α-BeO, C substitutional on O (C_O)
functional: r2SCAN with HSE06 band edges
unpaired electrons (charge +4): 0.00
unpaired electrons (charge +3): 1
unpaired electrons (charge +2): 0.00
unpaired electrons (charge +1): 3
unpaired electrons (charge 0): 2
unpaired electrons (charge -1): 1

orthorhombic BeSiN2 in No. 33, (110) facet, top layer BeN, then BeN and SiN, from the bulk band edges
functional: DFT-HSE06
ionization energy: 8.3 eV

Ca4LaO(BO3)3 in Cm, Si on B's site, site 4b at 0.31 0.2 0.76, in the growth that favours it most
functional: r2SCAN with HSE06 band edges
formation energy with Fermi level in mid gap: 0.74 eV

YCuIn in P-62m, neutral In vacancy, In-rich
functional: DFT-r2SCAN
remark: ends as Cu on In's site beside a vacancy of Cu
unrelaxed formation energy: 2.57 eV
change of net moment: 0.0 μB